Calculated properties

Hf3Zr2S6Te4 (space group P1), neutral Te-on-S antisite (site 6 of 6), 30-atom cell | r2SCAN meta-GGA | density of states within about 0.4 eV of the Fermi level: 0.189 states/eV per atom
tetragonal SrPbSe2 (space group P4/mmm) | r2SCAN meta-GGA | hole mass (harmonic mean over directions): 0.163 m_e
tetragonal Mn2FeGe (space group P4/mmm), cadmium substitutional on manganese, site fraction 1/16 | PBEsol+DMFT | largest lasting moment of a d shell in the paramagnet: 2.456 μB | largest instantaneous moment of a d shell: 2.929 μB
hexagonal Ca2CuAl3 (10-10) (space group P6_3/mmc), slab thickness = 14.5 Å | r2SCAN meta-GGA | mean distance to the nearest neighbour: 2.847 Å | distance between the film's outermost nuclei: 13.29 Å | shortest distance between two atoms: 2.646 Å
triclinic In4Al4As5PSb2 (space group P1) | HSE06 hybrid DFT | energy of formation: -0.41 eV/atom
W3Mo3Al2 (space group Pmm2), Si substituting for Al (site 1 of 2), 1 in 8 | HSE06 hybrid DFT | substitution energy: -0.24 eV
PbCd3S3Se (space group Cm), neutral Pb vacancy (next to 2 S and 2 Se), 32-atom cell, from the pure elements | DFT-LDA (remark: doubtful: it includes the strain energy of another functional's geometry) | defect formation energy: 1.98 eV
Heusler TiRu2Si (110), slab thickness = 6.3 Å | optB88-vdW | work function: 4.67 eV
α-germanium monoselenide (space group Pnma), bromine substitutional on selenium, site fraction 1/16 | r²SCAN+rVV10 | lattice constant a: 11.16 Å | lattice constant b: 3.803 Å | lattice constant c: 4.421 Å | mean distance from the doped site to its 3 nearest neighbours: 2.907 Å | change in volume per atom: -1.407 %
BaSr2ZnF8 (space group P2/m), neutral F vacancy (4-fold site), 36-atom cell, from the pure elements | HSE06 hybrid DFT (remark: doubtful: it includes the strain energy of another functional's geometry) | defect formation energy: 5.48 eV
UNi4In (space group F-43m) | r2SCAN meta-GGA | density of states within about 0.4 eV of the Fermi level: 1.038 states/eV per atom
tetragonal cadmium diarsenide (space group I4_122), bismuth substitutional on cadmium, site fraction 1/8 | DFT (PBEsol) | substitution energy: 1.21 eV
hexagonal Bi2Si3O9 (space group P6_3/m), cobalt substitutional on bismuth, site fraction 1/4 | PBEsol+DMFT | largest lasting moment of a d shell in the paramagnet: 3.750 μB | largest instantaneous moment of a d shell: 3.779 μB
orthorhombic Ba2WO5 (space group Pnma), titanium substitutional on tungsten, site fraction 1/4 | HSE06 hybrid DFT | calculated gap between filled and empty levels: 2.115 eV | net spin moment of the cell: 2 μB | largest spin moment on one atom: 0.640 μB
HfIrSn, slab model of the (110) surface, about 9 Å thick, with platinum in place of the outermost iridium | BEEF-vdW | density of states within about 0.2 eV of the Fermi level: 0.975 states/eV per atom
monoclinic PtCu4Ag (space group C2/m) | r2SCAN meta-GGA | density of states within about 0.4 eV of the Fermi level: 0.317 states/eV per atom | energy of mixing from PtCu5 and PtAg5 in the C2/m structure: 25.80 meV/atom